hydroxylated monoclinic HfO2(-111) with 2.3 terminal OH, 2.3 bridging OH and 2.3 H2O per nm², etch step *Hf + *OH + HF(g) + HF(g) → *Hf-F + HF(g) + H2O(g) (HF turning OH into H2O, with a second HF as the proton's relay), 1.31 nm^2 surface supercell / HSE06-D3(BJ)//r²SCAN+rVV10 (remark: not checked against measurements; a better way to the gas may need less; the product is barely a minimum) / total desorption energy of both gaseous products: 2.02 eV